Computed values

## monoclinic HfO2 (P21/c), S on O's site next to Zr on Hf's site, charge +1, spin 1/2, on the O site with 3 Hf at a mean 2.08 Å, about C1 symmetry, nucleus: S with 2 O at 2.35 to 2.58 Å, 3 Hf at 2.43 to 2.78 Å and 1 Zr at 2.89 Å, part of the defect and with the most spin
r²SCAN on HSE06 geometries results
remark: this charge is never the stable one; the isotropic part lacks core polarization
³³S Fermi contact hyperfine coupling: 49.8 MHz
uniaxial hyperfine constant (A∥ − a)/2 of sulfur-33: 56.2 MHz

## β-Ga2O3 (C2/m), pair made of a S dopant on an O site and an O vacancy (SO–VO), charge +1, spin 1/2, on the O site with 3 Ga at a mean 1.91 Å and the O site with 3 Ga at a mean 1.91 Å, about C1 symmetry, nucleus: S with 3 Ga at 2.19 to 2.37 Å, part of the defect, 2.78 Å from the atom with the most spin
HSE06 results
remark: this charge is never the stable one; the isotropic part lacks core polarization
³³S Fermi contact hyperfine coupling: 61.4 MHz
uniaxial hyperfine constant (A∥ − a)/2 of sulfur-33: 5.98 MHz

## diamond cubic Si (Fd-3m), S on Si's site, charge +1, spin 1/2, about Td symmetry, nucleus: S with 4 Si at 2.44 Å, part of the defect, 2.44 Å from the atom with the most spin
HSE06 results
remark: the isotropic part lacks core polarization
³³S Fermi contact hyperfine coupling: 328 MHz
uniaxial hyperfine constant (A∥ − a)/2 of sulfur-33: 0.00 MHz

## InP, pair made of a S dopant on a P site and a P vacancy (SP–VP), charge +1, spin 1/2, about C1 symmetry, nucleus: S with 3 In at 2.58 to 2.61 Å, part of the defect, 6.27 Å from the atom with the most spin
DD-PBE0 on HSE06 geometries results
remark: this charge is never the stable one; the isotropic part lacks core polarization
³³S Fermi contact hyperfine coupling: 25.0 MHz
uniaxial hyperfine constant (A∥ − a)/2 of sulfur-33: 1.04 MHz

## 4H-SiC (P6_3mc), pair made of a S dopant on a C site and a S dopant on a C site (SC–SC), 4H polytype, charge +1, spin 1/2, on the hexagonal site of C and the quasi-cubic site of C, about Cs symmetry, nucleus: S with 4 Si at 2.17 to 2.55 Å, part of the defect, 3.36 Å from the atom with the most spin
DD-PBE0 on HSE06 geometries results
remark: the isotropic part lacks core polarization
³³S Fermi contact hyperfine coupling: 4.65 MHz
uniaxial hyperfine constant (A∥ − a)/2 of sulfur-33: 0.10 MHz

## Ge, S-vacancy complex (SGe–VGe), at the measured lattice, charge +1, spin 1/2, about Cs symmetry, nucleus: S with 3 Ge at 2.41 Å, part of the defect, 3.95 Å from the atom with the most spin
PBEsol on HSE06 geometries results
remark: probably depends on the cell's size; sensitive to the k-mesh; the isotropic part lacks core polarization
³³S Fermi contact hyperfine coupling: 0.65 MHz
uniaxial hyperfine constant (A∥ − a)/2 of sulfur-33: 0.22 MHz